Simulation summary

Formula; Symmetry; Theory; ΔH_f [eV/atom]
Ge2In6O9Pt; #225; DFT (r2SCAN); -1.63
GeNiRh; #62; r2SCAN+rVV10; -0.44
AgMg2InSe4; I-42m; r2SCAN+rVV10; -0.97
FeLiP; #129; DFT (r2SCAN); -0.60